HISS gives Ru₂VZr (space group Fm3̄m) (remark: without LO-TO splitting) a highest zone-center phonon frequency of 241 cm-1. PBEsol gives ordered KSn₀.₅Ge₀.₅Br₃ (space group R3) a mean electron effective mass of 0.27 m_e. HSE06 gives TiV5 (space group C2/m) (remark: doubtful: it relaxed to a cell whose proportions differ from the given one's by over 8%) a volume of 13.7 Å³/atom. r2SCAN+D4 gives LaGa3Al4 (space group P4/mmm) a calculated band gap of 0.00 eV. SOGGA predicts that Hf₂S₅SnTe (space group P1) (remark: doubtful: it includes the strain energy of another functional's geometry) has a formation energy of -1.03 eV/atom. r2SCAN predicts that Cu₂InTe₄Y (space group P2/m) has a lowest optical phonon at the zone centre (negative if imaginary) of 36.04 cm⁻¹. HSE06 gives In3Al2P3As2 (space group Imm2) (+2% biaxial strain in the (001) plane, other dimensions held) a lowest optical phonon at the zone centre (negative if imaginary) of 52.05 cm⁻¹. BEEF-vdW gives LaLuSSe (space group Cm) a density of states within about 0.4 eV of the Fermi level of 0.529 states/eV per atom. r2SCANh predicts that IrNaTe₂ (space group P3̄m1) has a calculated band gap of 1.28 eV. r2SCAN gives ordered Ba₀.₈Sr₀.₂O (space group I4/m) a lattice constant a of 8.649 Å, a lattice constant c of 5.472 Å, a density of 5.817 g/cm³, a mean distance to the nearest neighbour of 2.665 Å, a shortest distance from O to its first shell of neighbours of 2.610 Å and a longest distance from O to its first shell of neighbours of 2.879 Å. BLYP gives Ti4PtZn (space group Cmmm) (on the lattice of Hf4PtZn) a calculated band gap of 0.00 eV. optPBE-vdW predicts that Ag₂NbTa₂W (space group Cmmm) has a density of states within about 0.2 eV of the Fermi level of 0.604 states/eV per atom. BEEF-vdW predicts that Au₂Pt₃ (space group R3̄m) has a density of states within about 0.2 eV of the Fermi level of 1.064 states/eV per atom. r2SCAN gives A15 CoV₃ an electron-phonon coupling constant λ of 0.258 and an electrons' mean free path at 300 K of 6.570 nm. LDA gives ordered Zr₂Sn₀.₅Ge₀.₅ (space group Imma) (remark: doubtful: it includes the strain energy of another functional's geometry) a formation energy of -0.60 eV/atom. MEAM (force field) predicts that MnCoNi4 (space group Pmm2) has a shear modulus (Hill average) of 78.59 GPa, a Young's modulus (Hill average) of 206.6 GPa, a Poisson's ratio (Hill average) of 0.314, a longitudinal speed of sound in a polycrystal of 5.805 km/s, a transverse speed of sound in a polycrystal of 3.020 km/s and an elastic Debye temperature of 449.7 K. PBEsol predicts that AgCu2InSe4 (space group I-42m) (on the lattice of AgCd2InSe4) has a density of states within about 0.2 eV of the Fermi level of 0.841 states/eV per atom. MACE-MPA-0 (machine-learned potential) predicts that ordered BaZr₀.₅Ti₀.₅N₂ (space group P4mm) ((001) in-plane biaxial strain of +2.4%, no out-of-plane cell relaxation) has a lowest optical phonon at the zone centre (negative if imaginary) of 65.44 cm⁻¹. HSE06 predicts that ordered In₀.₆Al₀.₄P₀.₈Sb₀.₂ (space group Imm2) has a formation energy of -0.39 eV/atom. PBEsol predicts that ordered Ge₀.₂₅Si₀.₇₅ (space group P6̄m2) (biaxial ε_∥ = -2%, (0001) plane) has a calculated band gap of 0.23 eV. PET-OMat-S (machine-learned potential) gives AgScSeTe (space group R3̄m) a volume of 25.1 Å³/atom. TM gives VTaGe4 (space group C2/m) (at 20 GPa) (remark: doubtful: the cell isn't fully relaxed) a volume of 13.7 Å³/atom. r2SCAN gives Ge3Se4O2 (space group P1) a volume of 23.3 Å³/atom. PET-MAD-S 1.6 (machine-learned potential) predicts that Al₂Po₄Sr (space group I422) has a volume of 36.3 Å³/atom. PET-OMat-S (machine-learned potential) predicts that As₃CdGeSbSn₂ (space group Cm) has a formation energy of 0.02 eV/atom. RS-DDH predicts that Na₂PS₄Sc (space group P2/m) has a calculated band gap of 1.76 eV. LAK gives Ag₂CuKO₂ (space group I4/mmm) (at the lattice parameters of KNa₂CuO₂) a density of states within about 0.2 eV of the Fermi level of 0.058 states/eV per atom. LDA predicts that AlGe₂MgY (space group P3m1) has a density of states within about 0.2 eV of the Fermi level of 0.172 states/eV per atom. HSE06 gives C₃Ga₄ (space group R3̄m) a volume of 12.3 Å³/atom. r2SCAN gives Al₃As₂BP₂ (space group Pmm2) a bulk modulus of 93 GPa. r2SCAN gives AsP₂Sc₆Se₃ (space group C2/m) a volume of 19.8 Å³/atom. HSE06+BSE predicts that AgCNO (space group R3̄) (under an applied pressure of 4 GPa) has a binding energy of the lowest direct exciton of 0.845 eV, an energy of the lowest bright exciton of 3.615 eV and a refractive index at 589 nm with excitons of 2.122.